Calculated properties

Calculations on K6Si2H5S4F in P21 with r2SCAN yield a self-trapping energy EST of a hole of 1.03 eV and a self-trapped hole level depth of 2.05 eV.

Calculations on scheelite-type potassium pertechnetate with r²SCAN+rVV10 yield a self-trapping energy EST of a hole of 0.64 eV and a self-trapped hole level depth of 1.92 eV.

Calculations on ErCuO2 in R-3m with r2SCAN yield a self-trapping energy EST of a hole of 0.11 eV and a self-trapped hole level depth of 0.89 eV.

Calculations on Sn3Ge(HPO3)4 in P1 with r²SCAN+rVV10 yield a self-trapping energy EST of a hole of 0.30 eV and a self-trapped hole level depth of 1.08 eV.

With r2SCAN, we obtain for Ca4Ga6O12(O2) in R3m a self-trapping energy EST of a hole of 1.60 eV, a self-trapped hole level depth of 3.12 eV and an O-site self-trapped hole (STH) level above the valence band edge of 3.12 eV.

With r²SCAN+rVV10, we obtain for B2O3 in P63/m a self-trapping energy EST of a hole of 0.86 eV and a self-trapped hole level depth of 2.26 eV.

Calculations on Ca7AgGe7(PF6)F42 in R3 with r2SCAN yield a self-trapping energy EST of a hole of 1.24 eV and a self-trapped hole level depth of 2.57 eV.

With r2SCAN, we obtain for zinc metavanadate in P-1 a self-trapping energy EST of a hole of 0.31 eV and a self-trapped hole level depth of 1.07 eV.

With r2SCAN, we obtain for Cs2GaAlTi2O8 in P21 a self-trapping energy EST of a hole of 0.70 eV and a self-trapped hole level depth of 1.74 eV.

Calculations on PbLaMgTaO6 in R3 with r2SCAN yield a self-trapping energy EST of a hole of 0.57 eV and a self-trapped hole level depth of 1.51 eV.

Calculations on Na3Ge5TaO14 in P321 with r2SCAN yield a self-trapping energy EST of a hole of 1.42 eV and a self-trapped hole level depth of 3.66 eV.

Calculations on Cu2GaAlO4 in P-3m1 with r2SCAN (remark: no self-trapped carrier was found) yield a self-trapping energy EST of a hole of 0.00 eV.